First-principles data

r2SCAN+rVV10 run on monoclinic P21/c ZrO2 co-doped with Lu (6.25%) and Ta (6.25%) on the cation sublattice, zero stress, one Zr28Lu2Ta2O64 special quasirandom structure (SQS) (remark: not checked against measurements) finished: Hill bulk modulus = 166 GPa, Hill shear modulus = 92 GPa